PET-OMAD-S (machine-learned potential) predicts that Ir$_6$Cu$_3$Mg$_2$Zn (Cmm2, No. 35) has a volume of 13.9 Å³ per atom. HSE gives AuRhSe$_2$ (R-3m, No. 166) (remark: doubtful: two programs disagree under PBEsol) a volume of 21.9 Å³ per atom. CHGNet 0.3.0 (machine-learned potential) predicts that FeTaF$_6$ (Fm-3m, No. 225) (uniaxial strain ∥ [001]: -1%) (remark: without LO-TO splitting) has a highest zone-center phonon frequency of 564 cm⁻¹. r²SCAN gives MgScCu$_4$ (F-43m, No. 216) (uniaxial strain ∥ [111]: -1%) a lattice constant a of 6.990 Å, a density of 6.292 g/cm³, a mean distance to the nearest neighbour of 2.594 Å, a shortest distance from Cu to its first shell of neighbours of 2.452 Å, a longest distance from Cu to its first shell of neighbours of 2.492 Å and a mean transverse strain of 0.237 %. WC predicts that Lu$_4$SnC$_2$Bi (P-6m2, No. 187) has a calculated band gap of 0.00 eV. HSE06@PBE predicts that ordered Cs$_{0.5}$Li$_{0.5}$Br (P4/mmm, No. 123) has a calculated band gap of 4.25 eV. GGA-PBEsol gives VPtGa2 (P4/mmm) a density of states within about 0.2 eV of the Fermi level of 0.656 states/eV per atom, a mean Fermi velocity of 3.421 10⁵ m/s, a shear modulus (Hill average) of 49.82 GPa, a Young's modulus (Hill average) of 136.8 GPa, an elastic constant C11 of 317.9 GPa and an elastic constant C12 of 65.69 GPa. r²SCAN predicts that CrCdGaF$_6$ (P312, No. 149) has a lowest optical phonon at the zone centre (negative if imaginary) of 48.40 cm⁻¹. LDA predicts that TiBiS$_2$ (P-6m2, No. 187) has a lowest optical phonon at the zone centre (negative if imaginary) of 44.55 cm⁻¹. HSEsol predicts that CaMgGe (P4/nmm, No. 129) (remark: without LO-TO splitting) has a highest zone-center phonon frequency of 301 cm⁻¹. r2SCANh predicts that Al$_4$PAs$_2$Sb (I-4, No. 82) has a calculated band gap of 1.85 eV. r2SCAN+D3(BJ) gives ZrSnPt$_3$Se$_{10}$ (P3m1, No. 156) a volume of 22.8 Å³ per atom. In the lab, K2CdSnS4 (monoclinic) at ambient pressure shows a band gap of 2.2 eV. mBEEF predicts that K$_2$CdSnS$_4$ (I-4, No. 82) (at 0.5 GPa) has a calculated band gap of 2.58 eV. HISS+SOC gives ZnSbP (I2$_1$2$_1$2$_1$, No. 24) a calculated smallest direct gap of 1.773 eV. GGA-PBEsol gives GaIn$_4$P$_2$As$_3$ (I-4m2, No. 119) a volume of 25.9 Å³ per atom. GGA-PBEsol predicts that Ba1 Pd1 Si2 Sn1 (I4mm, no. 107) (with the lattice vectors of BaPdGeSi2) has a resistivity times mean free path, ρλ (along c) of 25.05 10⁻¹⁶ Ω m².